Within PBEsol, Mg2LaPrPt2In6 (Pmm2) is found to have a magnetic moment of 0.20 Bohr magnetons per atom.
HfZr2Fe2Co7 (C2) was studied in r2SCAN, where its magnetic moment equals 1.06 Bohr magnetons per atom.
The (100) surface of Sr2IrNiO6 (I4/m) (10.9 Å film) was studied in vdW-DF2, where its magnetic moment equals 0.30 Bohr magnetons per atom.
Within PBEsol, the Cr₂InCl₆(10-11) surface (P-31m, No. 162) (12.7 Å thick layer) is found to have a magnetic moment of 0.78 Bohr magnetons per atom.
the Fe₄Ni₅(100) surface (I4/mmm, No. 139) (11.3 Å thick layer) was studied in PBEsol, where its magnetic moment equals 1.57 Bohr magnetons per atom.
A (10-10) film of Mn3Sn (about 9 Å thick, with Ge for the outermost Sn) was studied in HSE06, where its magnetic moment equals 2.76 Bohr magnetons per atom.
A (100) film of YFe₄Ge₂ (approximately 7 Å thick) was studied in AM05, where its magnetic moment equals 0.67 Bohr magnetons per atom.
Within HSEsol, the Mn₂Ga₂Si(0001) surface (P-3m1, No. 164) (10.0 Å thick layer) is found to have a magnetic moment of 1.47 Bohr magnetons per atom.
the PtNi₄(110) surface (I4/m, No. 87) (4.0 Å thick layer) was studied in PBEsol, where its magnetic moment equals 0.68 Bohr magnetons per atom.
Within LDA, the Mn₂Ge(10-10) surface (P6₃/mmc, No. 194) (10.7 Å thick layer) is found to have a magnetic moment of 1.73 Bohr magnetons per atom.
CaMnSb₂ (P4/nmm, No. 129) was studied in TM (remark: not the ground state), where its magnetic moment equals 0.85 Bohr magnetons per atom.
Within HSE06, a (110) film of BaY₂Ag₃ (~8 Å thick, indexed on the ordered crystal's axes, outermost Ba replaced by Eu) is found to have a magnetic moment of 0.85 Bohr magnetons per atom.
the Ru₂CoAl₂(001) surface (I4/mmm, No. 139) (14.0 Å thick layer) was studied in LDA, where its magnetic moment equals 0.48 Bohr magnetons per atom.
Ba₂TiMnSe₆ (P-3m1, No. 164) was studied in LDA (remark: not the ground state), where its magnetic moment equals 0.28 Bohr magnetons per atom.
Within r2SCAN+rVV10, AgMnBr₃ (C2/m, No. 12) is found to have a magnetic moment of 1.00 Bohr magnetons per atom.
Within PBEsol+SOC, SrCo₂PAs (I4mm, No. 107) is found to have a magnetic moment of 0.12 Bohr magnetons per atom.